First-principles data

compound & space group & system & method & remark & result \\
\hline
diffusion of the pair of substitutional Cu and a vacancy on Ni sites along the Σ9 (221)[1-10] symmetric tilt grain boundary in CsCl-type NiAl & - & - & RPBE & not checked against measurements; a lower path may exist & migration barrier (along [1-10]) 1.90 eV \\
Ti2CN & I41/amd & Ga migration by the vacancy mechanism, an ordered alloy, on Ti's site, paired with a vacancy of Ti & PBEsol on r2SCAN geometries & not checked against measurements; activation energies built on it missed their lab check & migration barrier (in all three dimensions) 4.20 eV; top of the highest hop in which the guest moves (above the lowest guest-vacancy pair) 1.35 eV \\
diffusion of the pair of substitutional Si and a vacancy on Ni sites along the coincidence interface of NiAl(110) with Si-terminated 3C-SiC(111) & - & commensurate 10:14 interface supercell, rotated 10.9°, SiC strained 1.4%/-0.6% & r²SCAN & this method missed its lab check; an idealized interface; a path might leave an antisite behind & migration barrier (along [001]) 3.33 eV; migration barrier (along [1-10]) 3.18 eV \\
diffusion of the pair of substitutional Zr and a vacancy on Al sites along the Σ5 (310)[001] symmetric tilt grain boundary in CsCl-type IrAl & - & - & r²SCAN & not checked against measurements & migration barrier (along [001]) 3.44 eV \\
RhSi & Pnma & Ag migration by the vacancy mechanism, on Rh's site, paired with a vacancy of Rh, axes b < a < c & PBEsol on r2SCAN geometries & not checked against measurements; an upper bound; activation energies built on it missed their lab check & migration barrier (along [010]) 3.21 eV; upper bound on the migration barrier (within the (001) plane) 3.36 eV; upper bound on the migration barrier (in all three dimensions) 3.65 eV; top of the highest hop in which the guest moves (above the lowest guest-vacancy pair) 2.44 eV \\
W & Pm-3n & Rh$_{i}$ diffusion & PBEsol on r2SCAN geometries & not checked against measurements; activation energies built on it missed their lab check & migration barrier (in all three dimensions) 0.42 eV \\
NiSi & Pnma & vacancy-mediated Rh diffusion, Ni sublattice, paired with V_Ni, lattice parameters b < a < c & PBEsol on r2SCAN geometries & not checked against measurements; activation energies built on it missed their lab check & migration barrier (along [010]) 2.50 eV; upper bound on the migration barrier (in all three dimensions) 2.74 eV; top of the highest hop in which the guest moves (above the lowest guest-vacancy pair) 2.47 eV \\
diffusion of the pair of substitutional Al and a vacancy on Si sites in bulk tetragonal MoSi2 & - & - & RPBE & the same calculation in r2SCAN missed its lab check & migration barrier 0.56 eV \\
TiSi2 & Cmcm & Os migration by the vacancy mechanism, on Ti's site, paired with a vacancy of Ti, axes a < c < b & r²SCAN & not checked against measurements; an upper bound; activation energies built on it missed their lab check & migration barrier (along [100]) 4.33 eV; upper bound on the migration barrier (within the (010) plane) 4.92 eV; upper bound on the migration barrier (in all three dimensions) 6.41 eV; top of the highest hop in which the guest moves (above the lowest guest-vacancy pair) 3.81 eV \\
diffusion of the Al self-interstitial along the (112)[1-10] symmetric tilt grain boundary in θ-CuAl2 & - & - & RPBE & not checked against measurements; the defect's lowest form includes an antisite, and might come apart; a path might leave an antisite behind; may depend on the cell's width & migration barrier (along [11-1]) 0.85 eV; migration barrier in the easiest direction minus the bulk's 0.13 eV; migration barrier in the easiest direction minus the bulk's, plus the segregation energy -0.77 eV \\
hafnon (HfSiO$_{4}$) & - & O-vacancy-assisted migration of O-site S, path: the lowest for long-range travel, charge +2 & HSE06 & not checked against measurements & migration barrier 2.51 eV; migration volume (positive if pressure raises the barrier) 4.7 Å³; slope of the migration barrier with tensile biaxial strain in the (001) plane -20 meV/%; slope of the migration barrier with tensile strain under uniaxial stress along [100] (minimum over orientations) -158 meV/%; slope of the migration barrier with tensile strain under uniaxial stress along [100] (maximum over orientations) 138 meV/% \\
V$_{2}$AlC & P6$_{3}$/mmc & vacancy-mediated K diffusion, replacing aluminum, with an aluminum-site vacancy as its partner & RPBE on r2SCAN geometries & not checked against measurements; activation energies built on it missed their lab check & migration barrier (within the (001) plane) 1.09 eV; top of the highest hop in which the guest moves (above the lowest guest-vacancy pair) 1.09 eV \\